RePd4Ag (space group Pmmm)
functional: MACE-MPA-0 (machine-learned potential)
V/N: 15.5 Å^3/atom

manganese iridium copper germanide (MnIr4CuGe2) (space group P4/mmm)
functional: PBEsol
remark: not the ground state
V/N: 13.5 Å^3/atom

intermetallic AgCo4Ni3 (space group P3m1)
functional: HSE06
remark: doubtful: the cell isn't fully relaxed
V/N: 12.5 Å^3/atom

calcium magnesium nickel selenide (CaMg2NiSe4) (space group Fmmm)
functional: MACE-MPA-0 (machine-learned potential)
V/N: 21.1 Å^3/atom

Y2SeO6 (space group I-42m)
functional: PBEsol
V/N: 13.3 Å^3/atom

Cs2SF2Br4 (space group I4/mmm)
functional: r2SCAN
V/N: 32.3 Å^3/atom

Zn2SbV3O8 (space group R-3m)
functional: optPBE-vdW
remark: not the ground state
V/N: 11.8 Å^3/atom

intermetallic RhPt3 (space group Pm-3m), -1.2% (001) biaxial strain
functional: LAK
V/N: 15.5 Å^3/atom